FrLuF$_{4}$ (space group C2/c, #15) by r²SCAN -> E$_{g}$ (r2SCAN, no SOC) 6.02 eV
Ba2ZrS4 (space group Pnma) by r²SCAN -> E$_{g}$ (r2SCAN, no SOC) 2.74 eV
K$_{3}$Sr$_{2}$PaO$_{6}$ (space group C2/m, #12) by r²SCAN -> E$_{g}$ (r2SCAN, no SOC) 3.93 eV
Rb$_{4}$CdCl$_{6}$ (space group R$\bar{3}$c, #167) by r²SCAN -> E$_{g}$ (r2SCAN, no SOC) 4.74 eV